Simulation summary

AgNI (space group P21/c)
functional: r2SCAN+rVV10
⟨q_Bader⟩(Ag): 0.32 e
⟨q_Bader⟩(N): -0.02 e
⟨q_Bader⟩(I): -0.30 e

Ni3Sn-type Mg₀.₇₅Cd₀.₂₅
functional: r²SCAN
⟨q_Bader⟩(Mg): 1.21 e
⟨q_Bader⟩(Cd): -3.63 e

C12H16N2O5 (space group P-1)
functional: r2SCAN+rVV10
⟨q_Bader⟩(C): 0.53 e
⟨q_Bader⟩(H): 0.17 e
⟨q_Bader⟩(O): -1.26 e
⟨q_Bader⟩(N): -1.37 e

MoNF₃ (space group P1̄)
functional: r2SCAN+rVV10
⟨q_Bader⟩(Mo): 2.74 e
⟨q_Bader⟩(N): -0.91 e
⟨q_Bader⟩(F): -0.61 e

C₁₀H₁₆ClN₂S₄Sb (space group P1̄)
functional: r2SCAN+rVV10
⟨q_Bader⟩(N): -1.25 e
⟨q_Bader⟩(H): 0.04 e
⟨q_Bader⟩(Sb): 1.36 e
⟨q_Bader⟩(C): 0.18 e
⟨q_Bader⟩(S): -0.15 e
⟨q_Bader⟩(Cl): -0.69 e

Ca₄ZnAl₃ (space group Pmm2)
functional: r²SCAN
⟨q_Bader⟩(Ca): 1.31 e
⟨q_Bader⟩(Zn): -1.56 e
⟨q_Bader⟩(Al): -1.22 e

Zr3SnO (space group Cmcm)
functional: r²SCAN
⟨q_Bader⟩(Zr): 1.09 e
⟨q_Bader⟩(Sn): -1.77 e
⟨q_Bader⟩(O): -1.50 e

La₁₂ZnSi₅ (space group Immm)
functional: r²SCAN
⟨q_Bader⟩(La): 0.83 e
⟨q_Bader⟩(Zn): -1.81 e
⟨q_Bader⟩(Si): -1.63 e

CrIr₄Ga₃ (space group P4/mmm)
functional: r²SCAN
⟨q_Bader⟩(Cr): 1.08 e
⟨q_Bader⟩(Ir): -0.91 e
⟨q_Bader⟩(Ga): 0.86 e

Rb₂CeNp₂S₆ (space group C2/m)
functional: r2SCAN+rVV10
⟨q_Bader⟩(Rb): 0.82 e
⟨q_Bader⟩(Ce): 1.93 e
⟨q_Bader⟩(Np): 1.94 e
⟨q_Bader⟩(S): -1.24 e

BaPd6Sb4 (space group P-6m2)
functional: r²SCAN
⟨q_Bader⟩(Ba): 1.22 e
⟨q_Bader⟩(Pd): -0.34 e
⟨q_Bader⟩(Sb): 0.20 e

C₆H₁₆N₂O₁₀Te₂V₂ (space group P1̄)
functional: r2SCAN+rVV10
⟨q_Bader⟩(N): -1.14 e
⟨q_Bader⟩(H): 0.18 e
⟨q_Bader⟩(V): 2.24 e
⟨q_Bader⟩(C): 0.18 e
⟨q_Bader⟩(O): -1.11 e
⟨q_Bader⟩(Te): 2.46 e